First-principles data

Mg2SnSiP4 in I-4, no. 82; TASK; average electron effective mass 0.50 m₀
strontium gallate (SrGa2O4) in Fd-3m, no. 227; r2SCAN; average electron effective mass 0.30 m₀
Sb4O7 in P-1, no. 2; r2SCAN; average electron effective mass 0.84 m₀
YMoN3 in Pmc21, no. 26; PBEsol; average electron effective mass 0.75 m₀
PbRuO3 in P21/m, no. 11; rVV10 (remark: doubtful); average electron effective mass 3.20 m₀
ScBiTe3 in R3m; r²SCAN+D3(BJ); average electron effective mass 1.16 m₀
Cd2Zn8Se7STe2 in C2, no. 5; r2SCAN; average electron effective mass 0.12 m₀
CsKLiAlH6 in F-43m, no. 216; MGGAC; average electron effective mass 0.48 m₀
HfTiSnSe3S3 in Cm, no. 8; r²SCAN+D3(BJ) (remark: doubtful); average electron effective mass 0.69 m₀
InGaAl4Sb4As2 in Cm, no. 8; r2SCAN; average electron effective mass 0.08 m₀
In2Al6As6BiSb in Cm, no. 8; r2SCAN; average electron effective mass 0.10 m₀
Mg3Cd3SSe5 in Cm, no. 8; PBEsol; average electron effective mass 0.15 m₀